First-principles data

B3LYP-D4/C-PCM with no outer waters run on [ScBr(H₂O)₅]²⁺ complex in water, octahedral, singlet finished: length of the O–H bond to the most positive H atom = 0.972 Å, E_ZPE = 316.8 kJ mol⁻¹, coordination number of Sc = 6
B3LYP-D4/C-PCM with no outer waters run on aqueous [Cr(NH₂OH)₂(H₂O)₄]³⁺ ion, octahedral, quartet, ligand bound by 2 O on N, protonated at amine N ×2; ligand, in any protonation state: hydroxylamine finished: length of the O–H bond to the most positive H atom = 0.974 Å, E_ZPE = 499.8 kJ mol⁻¹, coordination number of Cr = 6
B3LYP-D4/C-PCM with no outer waters run on aqueous species Co(C₂H₂N₃)(C₂H₃N₃)(H₂O)₄⁺, octahedral, quartet, ligand bound by 2 ring N, protonated at ring N; ligand, in any protonation state: 1,2,4-triazole finished: length of the O–H bond to the most positive H atom = 0.971 Å, E_ZPE = 548.7 kJ mol⁻¹, coordination number of Co = 6
B3LYP-D4/C-PCM with no outer waters run on water-solvated [MoO(C₆H₄O₂)(OH)(H₂O)] complex, distorted trigonal bipyramidal, doublet, ligand bound by 2 phenolic O; ligand, in any protonation state: catecholate finished: length of the O–H bond to the most positive H atom = 0.974 Å, E_ZPE = 337.0 kJ mol⁻¹, coordination number of Mo = 5
B3LYP-D4/C-PCM with no outer waters run on aqueous [Au(C₃H₄N₂)₂(H₂O)₂]³⁺ ion, square planar, singlet, ligand bound by 2 ring N, protonated at ring N ×2; ligand, in any protonation state: pyrazole finished: length of the O–H bond to the most positive H atom = 0.979 Å, E_ZPE = 523.1 kJ mol⁻¹, coordination number of Au = 4
B3LYP-D4/C-PCM with no outer waters run on aqueous [Pd(SO4)2(H2O)2]²⁻, square planar, singlet, ligand bound by 2 sulfuryl O; ligand, in any protonation state: sulfate finished: length of the O–H bond to the most positive H atom = 0.973 Å, E_ZPE = 225.4 kJ mol⁻¹, coordination number of Pd = 4
B3LYP-D4/C-PCM with no outer waters run on aqueous species V(SO₄)(H₂O)₅⁺, octahedral, triplet, ligand bound by 1 sulfuryl O; ligand, in any protonation state: sulfate finished: length of the O–H bond to the most positive H atom = 0.972 Å, E_ZPE = 375.2 kJ mol⁻¹, coordination number of V = 6
B3LYP-D4/C-PCM with no outer waters run on water-solvated [TaO(C₆H₈N₃O₂)(OH)₂] complex, distorted octahedral, singlet, ligand bound by 1 amine N, 1 carboxyl O and 1 ring N, protonated at ring N; ligand, in any protonation state: L-histidinate finished: length of the O–H bond to the most positive H atom = 0.968 Å, E_ZPE = 474.7 kJ mol⁻¹, coordination number of Ta = 6
B3LYP-D4/C-PCM with no outer waters run on aqueous species Ru(C₃H₃O₄)(H₂O)₄⁺, octahedral, singlet, ligand bound by 2 carboxyl O, protonated at carboxyl O; ligand, in any protonation state: malonate finished: length of the O–H bond to the most positive H atom = 0.978 Å, E_ZPE = 441.1 kJ mol⁻¹, coordination number of Ru = 6
B3LYP-D4/C-PCM with no outer waters run on [V(C₅H₇O₂)(H₂O)₄]²⁺ complex in water, octahedral, triplet, ligand bound by 2 carbonyl O; ligand, in any protonation state: acetylacetonate finished: length of the O–H bond to the most positive H atom = 0.972 Å, E_ZPE = 555.3 kJ mol⁻¹, coordination number of V = 6